DFT results

crystal, space group, method, result
ordered Ba₀.₈₇₅Sr₀.₁₂₅TiO₃, "I4mm, no. 107", "the study of doping limits (r2SCAN, against HSE06's band edges)", n-type doping limit below the conduction-band bottom -0.93 eV; p-type doping limit above the valence-band top 0.95 eV; lower doping limit -0.93 eV
Sn(SCN)F, "Pnma, no. 62", "the study of doping limits (r2SCAN+rVV10, against HSE06's band edges)", n-type doping limit below the conduction-band bottom 1.99 eV
LaNbO₃(TeO₃), "P-1, no. 2", "the study of doping limits (r2SCAN, against HSE06's band edges)", n-type doping limit below the conduction-band bottom 1.90 eV
alpha-Zn₃V₂O₈, -, "the study of doping limits (r2SCAN, against HSE06's band edges)", n-type doping limit below the conduction-band bottom 0.73 eV; p-type doping limit above the valence-band top 1.44 eV; lower doping limit 0.73 eV
GeAs4Te8, F-43m, "the study of doping limits (r2SCAN+rVV10, against HSE06's band edges)", n-type doping limit below the conduction-band bottom -0.32 eV; p-type doping limit above the valence-band top 0.01 eV
AlSb, F-43m, "the study of doping limits (r2SCAN, against HSE06's band edges)", n-type doping limit below the conduction-band bottom -0.04 eV
YIn₃S₆, "R3, no. 146", "the study of doping limits (r2SCAN, against HSE06's band edges)", n-type doping limit below the conduction-band bottom -0.46 eV; p-type doping limit above the valence-band top 0.86 eV
In7GaO12, C2/c, "the study of doping limits (r2SCAN, against HSE06's band edges)", n-type doping limit below the conduction-band bottom -2.01 eV; p-type doping limit above the valence-band top 1.10 eV
CaY2S4, Pnma, "the study of doping limits (r2SCAN, against HSE06's band edges)", n-type doping limit below the conduction-band bottom -0.54 eV; p-type doping limit above the valence-band top 1.10 eV
Hg2CdSe3, Cc, "the study of doping limits (r2SCAN+rVV10, against HSE06's band edges)", n-type doping limit below the conduction-band bottom -0.86 eV; p-type doping limit above the valence-band top -0.05 eV
LiAgGa₂Te₄, "I-4, no. 82", "the study of doping limits (r2SCAN+rVV10, against HSE06's band edges)", n-type doping limit below the conduction-band bottom 0.91 eV; p-type doping limit above the valence-band top -0.01 eV
Sr₂AlO₃Br, "P4/nmm, no. 129", "the study of doping limits (r2SCAN+rVV10, against HSE06's band edges)", n-type doping limit below the conduction-band bottom 1.41 eV